We ran PBE+D3(BJ) on Zn5Se4Te (I-4m2) (+1% biaxial strain in the (100) plane) and found that its energy relative to the unstrained cell is 1.697 meV/atom and its mean in-plane stress, positive in tension is 1.109 GPa.
When Hf2Li6O7 (C2/c, No. 15) (-2.4% strain applied along the [100] axis) is calculated with SevenNet-0+D3(BJ) (machine-learned potential), the energy relative to the unstrained cell is 3.404 meV/atom and the uniaxial stress, positive in tension is -4.449 GPa.
When MoWO6 (P21/m, No. 11) ((001) plane strained biaxially by +1%) is calculated with GGA-PBE, the energy relative to the unstrained cell is 1.933 meV/atom and the mean in-plane stress, positive in tension is 2.361 GPa.
When anatase TiO2 (I41/amd) (+1% biaxial strain in the (110) plane, other dimensions held) is calculated with Buckingham (force field), the energy relative to the unstrained cell is 2.515 meV/atom and the mean in-plane stress, positive in tension is 3.480 GPa.
When Al4TeSe2S (P3m1, No. 156) ((0001) plane strained biaxially by +0.75%) is calculated with PBE+D3(BJ), the energy relative to the unstrained cell is 0.888 meV/atom and the mean in-plane stress, positive in tension is 0.790 GPa.
We ran SevenNet-0 (machine-learned potential) on AlScN2 (P4/mmm, No. 123) (+4.5% [100]/[001] shear strain) and found that its energy relative to the unstrained cell is 9.695 meV/atom and its shear stress is 6.860 GPa.
When MoWS4 (P-6m2, No. 187) (+3.6% strain applied along the [0001] axis) is calculated with r²SCAN+rVV10, the energy relative to the unstrained cell is 2.602 meV/atom and the uniaxial stress, positive in tension is 1.246 GPa.
When SiGe (P-3m1) (-4.5% uniaxial strain along [0001], other dimensions held) is calculated with PET-OMat-S (machine-learned potential), the energy relative to the unstrained cell is 23.96 meV/atom and the uniaxial stress, positive in tension is -7.955 GPa.
We ran PET-OMat-S (machine-learned potential) on Ni2CoRuSi8 (P4mm, No. 99) ((100) plane strained biaxially by -3%) and found that its energy relative to the unstrained cell is 16.99 meV/atom and its mean in-plane stress, positive in tension is -6.907 GPa.
When CuPt-ordered InGaAs2 (R3m) (+1.6% biaxial strain in the (0001) plane) is calculated with GGA-PBEsol, the energy relative to the unstrained cell is 4.808 meV/atom and the mean in-plane stress, positive in tension is 1.939 GPa.
When SnLiSr (P63/mmc, No. 194) ((0001) plane strained biaxially by +1%) is calculated with GGA-PBEsol, the energy relative to the unstrained cell is 1.208 meV/atom and the mean in-plane stress, positive in tension is 0.829 GPa.
When Ga2NaKTe4 (I422, No. 97) (-1% strain applied along the [110] axis) is calculated with GGA-PBEsol, the energy relative to the unstrained cell is 0.338 meV/atom and the uniaxial stress, positive in tension is -0.374 GPa.
We ran DFT-LDA on Ga4SeS3 (P3m1) (-1.6% biaxial strain in the (0001) plane) and found that its energy relative to the unstrained cell is 5.405 meV/atom and its mean in-plane stress, positive in tension is -2.406 GPa.
We ran CHGNet 0.3.0 (machine-learned potential) on PtCoOSe (R3m) (+1.5% uniaxial strain along [11-20]) and found that its energy relative to the unstrained cell is 0.342 meV/atom and its uniaxial stress, positive in tension is 0.472 GPa.
We ran MACE-MPA-0 (machine-learned potential) on SnGe (R3m, No. 160) ((0001) plane strained biaxially by -0.8%) and found that its energy relative to the unstrained cell is 0.917 meV/atom and its mean in-plane stress, positive in tension is -0.640 GPa.
When BaTiO3 (Amm2) (+1.5% biaxial strain in the (001) plane, other dimensions held) is calculated with GGA-PBE, the energy relative to the unstrained cell is 5.330 meV/atom and the mean in-plane stress, positive in tension is 4.368 GPa.